SCAN predicts that BiIn2Sb (#122) has a calculated band gap of 0.00 eV.

hybrid DFT (HSE06) gives ordered In0.5Ga0.5VO4 (#12) a calculated band gap of 4.70 eV.

optB86b-vdW predicts that Mg2LaZn2 (Fmmm) has a calculated band gap of 0.00 eV.

rSCAN gives ordered AlAs0.8Sb0.2 (#119) (+1% strain along [001], no Poisson relaxation) a calculated band gap of 1.45 eV.

hybrid DFT (HSE06) gives CsNdO2 (R-3m) (at 4 GPa) a calculated band gap of 3.12 eV.

DFT (LDA) predicts that ordered Cs0.5K0.25Rb0.25CaSb (#107) (uniaxial strain ε = -1.5% along [100]) has a calculated band gap of 1.43 eV.

WC gives Ba2As (I4/mmm) a calculated band gap of 0.00 eV.

hybrid DFT (HSE06) predicts that InOSn3 (#221) (+2% (001) biaxial strain) has a calculated band gap of 0.00 eV.